Simulation summary

When K3La2TbS6 [C2/m, #12] is calculated with HSE06 (remark: doubtful: it includes the strain energy of another functional's geometry), the energy of mixing from KTbS2 and KLaS2 in the R-3m structure is 4.634 meV/atom.